compound	symmetry	case	method	remark	spin-up minus spin-down electron count in the atom's Voronoi cell [electrons]
monoclinic HfO2	P21/c, No. 14	Ru_i, charge +2, spin 1, about Ci symmetry, nucleus: Hf with 7 O at 2.05 to 2.24 Å and 1 Ru at 2.56 Å, 2.56 Å from the atom with the most spin, mean of 2 alike	r²SCAN on HSE06 geometries	the ground state is unsure	-0.011